Computed values

With r²SCAN, we obtain for Cs2TlTiOF5 in I4mm a cell volume per atom of 19.6 Å³ per atom.